Simulation summary

We ran derived from HSE06, and from a hydrogen-like model (on r2SCAN's band mass), and from the study of a defect (r2SCAN, against HSE06's band edges) on Ga on Si's site in Be9Al22Si9As40 (space group P2) and found that its formation energy of ionised Ga at the valence-band top is -0.73 eV.